Simulation summary

GGA-PBE run on MgCd4STe4 in Cm, (010) surface, 6.9 Å film finished: surface formation energy = 0.25 J m⁻²
GGA-PBEsol run on CsCrCl3 in C2/m, (100) surface, 6.2 Å film (remark: not the ground state) finished: surface formation energy = 0.12 J m⁻²
SevenNet-l3i5 (machine-learned potential) run on cubic thallium chloride (TlCl) in No. 225, neutral Tl-site vacancy (V_Tl), Cl-rich limit, 32-atom supercell finished: E_f = -0.99 eV
GGA-PBEsol run on tetragonal silver perrhenate (AgReO₄) in No. 88, (001) slab, 8.5 Å thick film finished: surface formation energy = 0.23 J m⁻²
GGA-PBEsol run on (110) tetragonal TiCo₂Al surface in No. 123, 4.1 Å thick film finished: surface formation energy = 2.10 J m⁻²
GGA-PBEsol run on (112̄0) trigonal Cd₂HgS₂Te surface in No. 156, 4.3 Å thick film finished: conduction band minimum below the vacuum level = 3.88 eV
SevenNet-0 (machine-learned potential) run on tetragonal SrCaTi₂O₆ in No. 121 finished: mean atomic volume = 11.9 A^3/atom
DFT-LDA run on tetragonal PbSn₃O₄ in No. 99, nanosheet, 1 ML (remark: doubtful) finished: IP = 4.68 eV